hybrid DFT (HSE06) gives O vacancy decorated with 2 F atoms near the amorphous SiO₂/amorphous InGaZnO₄ interface (d_int = 3.1 Å (in a-InGaZnO₄, from interface #2)) (remark: one site in one model; not checked against measurements) a binding energy (positive if bound) relative to 2 separate atoms of interstitial F 5.1 Å into the amorphous InGaZnO4 (Fermi level at the CBM of amorphous InGaZnO4) of 2.53 eV.
r2SCAN with semicore states predicts that an In atom (bonded to 6 O at 2.14 to 2.30 Å) in amorphous In-Ga-Zn oxide (In:Ga:Zn = 5:1:6) (defect-free, quenched sample 2) (remark: such values missed their lab check, which had only other elements; a learned potential made the glass) has a quadrupole coupling C_Q of ¹¹⁵In of 107 MHz.
hybrid DFT (HSE06) predicts that substitutional Cl on the C site in 3C-silicon carbide (F-43m, no. 216) (lowest-energy configuration for each charge state) (remark: not checked against measurements) has a transition level above valence band (+2/+1) of 1.88 eV, a pressure coefficient of the transition level's height above the valence band (+2/+1) of 1 meV/GPa and a pressure coefficient of the transition level's depth below the conduction band (+2/+1) of -4 meV/GPa.
PBE0-D3(BJ)//ωB97X-D3(BJ) gives the gas-phase electron-impact dissociative ionization H₃PO₃ + e⁻ → OH⁺ + HOPHO + 2e⁻ (parent molecule: phosphonic acid) (remark: not checked against measurements) a thermochemical threshold energy at 0 K of 17.84 eV.
ωB97M-V//ωB97X-D3(BJ) gives the YCl₃⁻ + NH₃ channel of dissociative attachment to YCl₃(NH₃) in the gas phase (remark: not checked against measurements) a thermochemical threshold energy at 0 K of 0.02 eV.
r2SCAN+rVV10 predicts that the reaction SiCl4(g) → SiCl3* + Cl* (dissociative adsorption; the two halves go to the two atoms of one dimer) at whichever two nearby dimer atoms give the lowest path (bare Si and bare Si) on adsorbate-free Si(001)-(2×1) (2.36 nm² slab cell) has a length of the new Si-Si bond in the product of 2.32 Å and a length of the new Cl-Si bond in the product of 2.08 Å.
rev-vdW-DF2 on r2SCAN+rVV10 geometries gives the reaction B-O + H2O → B-OH + H-O of one molecule with one B-O bond in BSG oxide with a 4:15 B-to-Si atomic ratio (simulation cell Si₃₀B₈O₇₂) (for the bond that gave the lowest TS in the search) (remark: barely checked against measurements; the glass is a bond-switching model; probably about 0.2 eV too low, to judge by coupled cluster on molecules) an activation barrier (from the molecule's lowest state beside the bond) of 0.77 eV.
PBE0-D3(BJ)/SMD//B3LYP-D4 with no outer waters gives the ligand exchange [Ba(H₂O)₉]²⁺ + C₂H₃O₂⁻ ⇄ [Ba(C₂H₃O₂)(H₂O)₇]⁺ + 2 H₂O in aqueous medium (ligand, in any protonation state: acetate) (remark: the same calculation in ωB97M-V/SMD missed its lab check; the method's mean absolute error on like measurements is 8.8 log units) a log10 of the binding constant at 25 °C of 3.9.
r2SCAN+rVV10//rev-vdW-DF2 predicts that the dissociation step *CH₂C(CH)OH → *CH₂COH + *CH on the (111) facet of Ir (remark: the same calculation in rev-vdW-DF2 missed its lab check) has an activation barrier from the adsorbed reactant of 0.55 eV.
ωB97M-V without VV10//ωB97X-D3(BJ) predicts that gaseous Ru(CO)3(NMe3) (name: tricarbonyl(trimethylamine)ruthenium) has a dipole moment of 6.20 D.
r2SCAN on r2SCAN+rVV10 geometries predicts that reacted CH2 (turned into CH3 (with H from the slab, on O)) on Al₂O₃ (amorphous, 7.2 surface OH per nm²) (0.90 nm⁻² coverage) (remark: one small patch, and a learned potential made the glass; the surface is metastable, as it has a lower form; other products may be lower) has a shift of the vacuum level by the adsorbate (relative to the adsorbate-free surface) of -0.01 eV.
hybrid DFT (HSE06) predicts that O vacancy decorated with 2 F atoms near the amorphous HfO₂/amorphous In₃GaZn₂O₈ interface (d_int = 0.0 Å (in a-HfO₂, from interface #2)) (remark: one site in one model; not checked against measurements) has a binding energy (positive if bound) relative to 2 free F atoms (charge 0 before and after) of 10.11 eV.
optB88-vdW//rev-vdW-DF2 gives the reaction Ti(CH3)Cl3(g) + 5/2 [AlCl3]2(g) + 15/2 H2(g) → Al3Ti(s) + Al(CH3)Cl2(g) + AlCl(g) + 15 HCl(g) (remark: this method missed its lab check, putting depositions too far uphill) an electronic reaction energy of 19.64 eV, a reaction free energy with each gas at 1 bar (200 °C) of 15.24 eV, a reaction free energy with each gas at 1 bar (300 °C) of 14.34 eV and a reaction free energy with each gas at 1 bar (400 °C) of 13.46 eV.
ωB97M-V//PBE0-D3(BJ) predicts that the gas-phase reaction Mg(acac)2(py) → Mg(acac)2 + pyridine (acac: acetylacetonato, py: pyridine) (remark: not checked against measurements) has a bond dissociation enthalpy at 298 K of 62.2 kJ/mol, a Gibbs energy of reaction at 298 K and 1 bar of 15 kJ/mol, a Gibbs energy of reaction at 500 K and 1 bar of -19 kJ/mol and a Gibbs energy of reaction at 700 K and 1 bar of -53 kJ/mol.
scalar-relativistic r2SCAN predicts that the K–K pair (neutral atoms, isolated) (lowest electronic state found, classical scattering by the repulsive part of the potential, K striking K at rest, by laboratory energy) (remark: not checked against measurements) has a nuclear stopping cross section (at 200 eV) of 383 eV Å², a nuclear stopping cross section (at 600 eV) of 622 eV Å², a nuclear stopping cross section (at 2000 eV) of 938 eV Å² and a nuclear stopping cross section (at 6000 eV) of 1220 eV Å².
RPBE on rescaled r2SCAN geometries predicts that a single Cl atom inserted into amorphous WN (in one cell, at the highest saddle of the easiest endless path, with nearby atoms W 2.18, N 2.28, W 2.41, W 2.68 Å away, without zero-point energy) (remark: not checked against measurements; a most stable site has a host atom moved to another place, and a lower one may have been missed; for H in metallic glasses such barriers are mostly above the measured ones; a learned potential made the glass) has an activation energy of diffusion of 4.19 eV.
B3LYP-D4/C-PCM gives the intermediate in the aqueous oxidation of the Si-H bond of SiH3-H by HO2⁻ (3 further explicit waters, etchant at 1 mol/L, multistep oxidation; at this point: adduct) a Si-H distance (bond to the leaving group) of 1.497 Å, a Si-O distance (new bond) of 2.000 Å and an angle between the new bond and the bond to the leaving group of 86 degrees.
RPBE//rev-vdW-DF2 predicts that Ti(N(CH3)2)2Cl adsorbed on Si-terminated C54-TiSi2(111) (remark: the same calculation in rev-vdW-DF2 missed its lab check; some starts fell apart, so it may be short-lived) has a formation energy (against Ti(s), CH4(g), NH3(g), HCl(g) and H2(g)) of 2.18 eV.
HSE06 on r2SCAN geometries gives a Zn atom (bonded to 4 O; 3.29 Å from the defect) at an O vacancy holding two H (charge 0; as two H on metals; the missing O was bonded to 2 In, 1 Ga and 1 Zn; nearest metals Zn at 2.0 Å, Ga at 2.4 Å, In at 2.5 Å, In at 2.5 Å and Ga at 3.3 Å) in low-density a-InGaZnO₄ model with ρ = 4.75 g·cm⁻³ (remark: such values missed their lab check; a learned potential made the glass) a quadrupole coupling C_Q of ⁶⁷Zn of 32.0 MHz.
ωB97M-V/C-PCM//B3LYP-D4 gives the aqueous cleavage of the Si-O bond of Si(OSiH3)(OH)2-OSiH3 (a cluster model of SiO2) by HF with acetic acid (3 further explicit waters, etchant at 1 mol/L, its parts already together, associative path) (remark: this method missed its lab check) a Gibbs energy of the reactant complex relative to the separated reactants (25 °C) of 31.7 kJ/mol, a Gibbs energy of the first transition state relative to the separated reactants (Si-F forms, 25 °C) of 64.1 kJ/mol, a Gibbs energy of the first intermediate relative to the separated reactants (adduct, 25 °C) of 44.4 kJ/mol, a Gibbs energy of the second intermediate relative to the separated reactants (adduct, 25 °C) of 38.1 kJ/mol and a Gibbs energy of the product complex relative to the separated reactants (25 °C) of 19.8 kJ/mol.
hybrid DFT (HSE06) predicts that interstitial W in wurtzite AlN (P63mc) (remark: the guest may have taken a host atom's site) has a distance from the W atom to its nearest neighbour, N (charge +5) of 1.82 Å and a distance from the W atom to its nearest neighbour, N (charge +4) of 1.92 Å.
r2SCAN+rVV10//rev-vdW-DF2 gives the dissociation step *MoO(OH)I₂ → *MoOI₂ + *OH on the (111) facet of Mo (remark: the same calculation in rev-vdW-DF2 missed its lab check; the barrier may be far too high, as the path may not begin at the reactant's lowest pose; only an estimate, as no saddle converged) an activation barrier from the adsorbed reactant of 1.08 eV.
PBE0-D3(BJ)//ωB97X-D3(BJ) gives gaseous ZrCl3I (name: trichloroiodozirconium) (remark: not checked against measurements; probably a little low, as the bonds to iodine come out too short) a vertical electron affinity of 1.29 eV and an anion vertical detachment energy of 2.18 eV.
scalar-relativistic MP2 predicts that the isolated neutral Ca–Ba diatomic system (head-on approach along the lowest potential curve found, at the stated c.m. energy) (remark: not checked against measurements; less sure, as one determinant describes the pair poorly) has a distance of closest approach (at 3 eV) of 2.505 Å.
ωB97M-V/SMD//B3LYP-D4 gives the reaction SiH₂F-SiH₃ + H2O (Si-Si cleavage, aqueous, Si cluster model) (in neat water with 3 additional explicit waters, associative route) (remark: this method missed its lab check) an electronic energy of the reactant complex relative to the separated reactants of -26.0 kJ/mol, an electronic energy of the first transition state relative to the separated reactants (Si-O forms and 2 H transfers) of 21.3 kJ/mol, an electronic energy of the first intermediate relative to the separated reactants (adduct) of 19.3 kJ/mol, an electronic energy of the second intermediate relative to the separated reactants (with the bond broken and a new group on the center) of 46.3 kJ/mol, an electronic energy of the third transition state relative to the separated reactants (3 H transfers) of 48.8 kJ/mol and an electronic energy of the product complex relative to the separated reactants of -126.8 kJ/mol.
DFT (r2SCAN) predicts that layered hexagonal (held flat) GaN with Ca on 4.17% of the cation sites and Zr on 4.17% of the cation sites (stress-free, one quasi-random Ga44Ca2Zr2N48 cell) (remark: not checked against measurements) has an energy relative to the wurtzite phase of 417.0 meV per formula unit.
HSE06-D3(BJ)//r2SCAN+rVV10 predicts that the ligand transfer F* + Si(CH3)3(NMe2) → NMe2* + SiF(CH3)3, which hands NMe2 to a top Zn atom (originally bonded to 4 F and 1 O) on (10-10) surface of fluorinated wurtzite-type ZnO, 11.9 F atoms/nm² (lateral cell area of 1.34 nm²) (remark: not checked against measurements; its electronic state is in doubt; the path was followed in a higher electronic state; the surface is metastable, as it has a lower form) has a reaction energy (from the separated reactants to the adsorbed products, before desorption) of -0.22 eV.
PBEsol on HSE06 geometries gives the F–N complex (Fᵢ–N_O) in baddeleyite-type hafnium oxide (charge -1, spin 1/2, on the O site with 3 Hf at a mean 2.08 Å, about C1 symmetry, nucleus: F with 1 N at 2.15 Å, 3 Hf at 2.20 to 2.57 Å and 3 O at 2.34 to 2.46 Å, part of the defect, 2.15 Å from the atom with the most spin) (remark: this charge is never the stable one) a net spin on the atom (in its Voronoi cell) of 0.097 electrons.
ωB97M-V//ωB97X-D3(BJ) predicts that the gas-phase dissociative electron attachment e⁻ + SiF2(OSiH3) → SiF2 + SiH3O⁻ (remark: not checked against measurements) has a thermochemical threshold energy at 0 K of 0.23 eV.
RPBE on rescaled rev-vdW-DF2 geometries predicts that the O_Si defect in the topmost plane of the Si-terminated (011) surface of IrSi (lattice parameters b < a < c, O moves off the lattice site on relaxation) (remark: the same calculation in rev-vdW-DF2 missed its lab check on pure metals; a whole plane shifted sideways, so it may depend on the slab's size) has a substitution energy (O taken from gaseous H2O minus H2, Si returned to solid Si) of 3.07 eV and a segregation energy (from the like site 4.5 Å deep, negative if this site is favored) of -2.08 eV.
hybrid DFT (HSE06) predicts that Au adatom defect on a suspended 1T-HfS₂ monolayer (remark: depends on the cell's size; not checked against measurements) has a binding energy of the free neutral atom to the sheet (positive if bound) of 0.57 eV.
harmonic transition-state theory on rev-vdW-DF2 gives *Mo(HI)(NH) → *Mo(NH) + *HI on β-Mo₂N(001) (Mo/N-terminated) (remark: this method missed its lab check on barriers) a log10 of the forward rate constant in s⁻¹ (200 °C) of 9.2, a log10 of the forward rate constant in s⁻¹ (300 °C) of 9.9 and a log10 of the forward rate constant in s⁻¹ (400 °C) of 10.3.